crystal & space group & system & functional & remark & result \\
\hline
TiAuIn$_{2}$ & P4/mmm & - & DFT-PBEsol & - & electronic density of states near the Fermi level (within about 0.4 eV) 0.545 states/eV per atom \\
InGaSb2 & R3m & - & DFT-PBEsol & - & electronic density of states near the Fermi level (within about 0.4 eV) 0.071 states/eV per atom \\
NiAsS & P2$_{1}$3 & neutral S antisite on the Ni site (SNi), 24-atom simulation cell & DFT-PBEsol & - & electronic density of states near the Fermi level (within about 0.4 eV) 0.462 states/eV per atom \\
damiaoite (PtIn$_{2}$) & - & - & WC & doubtful: the k-mesh, or the interpolation on it, may be too coarse & electronic density of states near the Fermi level (within about 0.4 eV) 0.422 states/eV per atom \\
NpCo2 & Fd-3m & neutral Np vacancy, 24-atom cell & DFT (LDA) & - & electronic density of states near the Fermi level (within about 0.4 eV) 2.067 states/eV per atom; spin polarization near the Fermi level 52.92 %; total spin magnetic moment of the cell 12.63 μB; largest atomic spin magnetic moment 2.476 μB \\
Sc$_{2}$ZrAlC & P4/mmm & - & r2SCAN+D3(BJ) & - & electronic density of states near the Fermi level (within about 0.4 eV) 0.377 states/eV per atom \\
Zr$_{5}$AgSn$_{3}$ & P6$_{3}$/mcm & Al on the Ag site (AlAg), site fraction 1/4 & DFT-r2SCAN & - & electronic density of states near the Fermi level (within about 0.4 eV) 0.665 states/eV per atom \\
Cr$_{2}$GaC MAX phase & P6$_{3}$/mmc & B on the C site (BC), with 12.5% boron & DFT-r2SCAN & - & electronic density of states near the Fermi level (within about 0.4 eV) 0.784 states/eV per atom \\
YPd6Sb4 & P-6m2 & neutral Xe interstitial, 33-atom cell & DFT-r2SCAN & - & electronic density of states near the Fermi level (within about 0.4 eV) 0.382 states/eV per atom \\
Nb$_{3}$B$_{2}$ & P4/mbm & In on the Nb site (InNb) (6-fold site), site fraction 1/18 & DFT-PBEsol & - & electronic density of states near the Fermi level (within about 0.4 eV) 0.360 states/eV per atom \\
Sc4CuAuAg6 & I4mm & - & DFT-PBEsol & - & electronic density of states near the Fermi level (within about 0.4 eV) 0.379 states/eV per atom; maximum zone-centre phonon frequency ω$_{max}$ of the modelled cell 242.8 cm-1; Sc$_{2}$AuAg$_{3}$–Sc$_{2}$CuAg$_{3}$ mixing energy (P4mm endmembers as reference) 1.213 meV atom⁻¹ \\
SrPdZnGa$_{2}$ & I$\bar{4}$m2 & neutral missing Pd atom (VPd), 25-atom simulation cell & DFT-PBEsol & - & electronic density of states near the Fermi level (within about 0.4 eV) 0.483 states/eV per atom \\
Mg$_{2}$TiGa & P4/mmm & Sc on the Ti site (ScTi), site fraction 1/8 & rMS-RPBEl & - & electronic density of states near the Fermi level (within about 0.4 eV) 0.535 states/eV per atom \\
Mn$_{3}$Au$_{4}$ & I4/mmm & - & DFT-PBEsol & not the ground state & electronic density of states near the Fermi level (within about 0.4 eV) 0.586 states/eV per atom; spin polarization near the Fermi level -36.21 %; largest atomic spin magnetic moment 3.854 μB \\
Ta$_{5}$V$_{5}$Ge$_{6}$ & Amm2 & - & DFT-PBEsol & - & electronic density of states near the Fermi level (within about 0.4 eV) 0.688 states/eV per atom \\
Mg2ScZn & F-43m & neutral Zn vacancy, 32-atom cell & DFT (LDA) & - & electronic density of states near the Fermi level (within about 0.4 eV) 0.505 states/eV per atom \\